Calculated properties

With PBEsol ΔSCF on r2SCAN+rVV10 geometries, we obtain for a C atom (in C6H16HfN2; bonded to 3 H and C; one of 2 alike) of reacted Hf(NEtMe)4 (split into C6H16HfN2 (on O and Si) and 2 × C3H8N (on Si)) on dried amorphous SiO2, with strained, exposed Si and 1.4 free OH per nm² (coverage 0.69 per nm²) (remark: not checked against measurements; one small patch, and a learned potential made the glass; the surface is metastable, as it has a lower form; other products may be lower) a core-level C 1s binding-energy shift (relative to C bonded to 3 H and C in gaseous Hf(NEtMe)4) of -0.11 eV.

Calculations on pyridine adsorbed on Ir(111), with a quarter layer of O in fcc hollows (2×2) (coverage 0.98 per nm², intact) with r2SCAN+rVV10 (remark: at best metastable, as a reacted form is lower in r2SCAN+rVV10) yield a net Bader charge on the adsorbate of 0.18 e and a work function change on adsorption of -1.60 eV.

Calculations on a N interstitial defect in ZnGaInO<sub>4</sub> (space group P2/m) (Ga and Zn ordered in rows, charge +1, spin 1, about Cs symmetry, nucleus: O with 1 N at 1.24 Å, 1 Ga at 2.11 Å and 1 In at 2.31 Å, 1.24 Å from the atom with the most spin) with DFT-HSE06 (remark: this charge is never the stable one) yield an isotropic ¹⁷O hyperfine coupling a of -24.0 MHz, an axial ¹⁷O hyperfine coupling b (A∥ = a + 2b) of 25.5 MHz, a quadrupole coupling eQVzz/h of ¹⁷O of -6.72 MHz, a field-gradient asymmetry η of 0.29, a net spin on the atom (in its Voronoi cell) of 0.548 electrons and a net s spin on the atom (in its PAW sphere) of 0.008 electrons.

Calculations on an Al monovacancy in w-AlN (charge -2, spin 1/2, about Cs symmetry, nucleus: Al with 4 N at 1.88 to 1.90 Å, 4.62 Å from the atom with the most spin, mean of 2 alike) with r2SCAN on HSE06 geometries yield a net spin on the atom (in its Voronoi cell) of 0.003 electrons.

With r2SCAN+rVV10, we obtain for CF<sub>4</sub> on Si(100)-(2×1) with each dimer atom capped by a single H (coverage 0.85 per nm², intact) a deformation energy of the surface of 0.00 eV, a deformation energy of the adsorbate of 0.00 eV, an interaction energy of the deformed adsorbate and surface of -0.18 eV, a nonlocal dispersion term of the adsorption energy of -0.14 eV, a zero-point energy change on adsorption of 0.01 eV and a highest harmonic wavenumber of the adsorbate of 1234 cm-1.

With ωB97M-V//r2SCAN+rVV10, we obtain for HfCl<sub>4</sub>/GaN(10-10)-(OH,H) with one OH on every top Ga and one H on every top N (coverage 1.01 per nm², intact) (remark: not checked against measurements) an adsorption energy (negative if bound) of -2.72 eV.

Calculations on the band of the skeletal bend at C bonded to C and two O (mixed with the skeletal bend at Hf bonded to seven O; symmetric C-F stretch of CF bonded to C and two F; the higher in wavenumber of 2 such; one mode per cell) at the reacting site after the step OH* + CF3COOH → O2CCF3* + H2O on hydroxylated (-111) face of monoclinic-phase HfO<sub>2</sub> with singly coordinated OH at 2.3 nm⁻² and bridging OH at 2.3 nm⁻² (1.3 nm² cell) with DFT-PBEsol (remark: such values missed their lab check in r2SCAN+rVV10; the product may have lower forms) yield a harmonic wavenumber of 833 cm-1.

With transition-state theory on rev-vdW-DF2//r2SCAN+rVV10, we obtain for the reaction HfCp(NMe2)3 → C11H22HfN3* + H* (by C-H scission; HfCp(NMe2)3 = (cyclopentadienyl)tris(dimethylamido)hafnium) at a full inhibitor layer of bis(dimethylamino)dimethylsilane (bound by SiMe2(NMe2)2 → SiC6H17N2* + ½ H2; 1.9 per nm²) on bare Ru(0001) (1.57 nm² cell, gas at 10 Pa) (remark: not checked against measurements; an unconfirmed saddle; assumes that the H is carried off; the inhibitors move aside, over an unknown barrier; with estimated vibrations) a log10 of the net rate per site in s⁻¹, ignoring competing reactions (150 °C) of -12.1, a log10 of the net rate per site in s⁻¹, ignoring competing reactions (250 °C) of -11.1 and a log10 of the net rate per site in s⁻¹, ignoring competing reactions (350 °C) of -10.4.